Computed values

With LDA, we obtain for the (110) face of cadmium telluride (7.0 Å thin film) (remark: doubtful: it includes the strain energy of another functional's geometry) a surface energy γ of 0.36 J/m^2. With GGA-PBE, we obtain for the (0001) face of D019 Mg3Sn (15.6 Å thin film) (remark: doubtful: it includes the strain energy of another functional's geometry) a surface energy γ of 0.47 J/m^2.